Calculated properties

thermal ALD of Cu on Cu(111) from [Cu(Me-amd)]2, then Zn(C2H5)2 (doses: 10 Pa for 2 s then 100 Pa for 10 s, with 5 s purges, Me-amd: N,N'-dimethylacetamidinate) was studied in a mean-field microkinetic model on rev-vdW-DF2 (worse than guessing on published processes) (remark: this model missed its lab check; the precursor already loosens a ligand as it lands; the model has no sink for the precursor's carbon, so any that stays limits growth; self-limited growth; the outcome rests on a by-product's vapour pressure, which is very unsure), where its net Cu deposition per ALD cycle at 100 °C equals 8.2 atoms/nm².